rev-vdW-DF2//r2SCAN+rVV10 run on fluorinated α-Al2O3(0001) with 10.2 F/nm², ligand transfer F* + HI → I* + HF, which hands I to a top Al atom (originally bonded to 2 O and 2 F), simulation cell with a 1.37 nm² cross-section parallel to the surface (remark: not checked against measurements; the starting site has a lower form) finished: adsorption energy E_ads prior to reaction, with negative values for exothermic adsorption = -0.23 eV, ΔE (separated reactants → separated products) = 0.29 eV, ΔE_rxn (separated reactants → adsorbed products, before desorption) = 0.15 eV, energy change on desorption of the gaseous product = 0.13 eV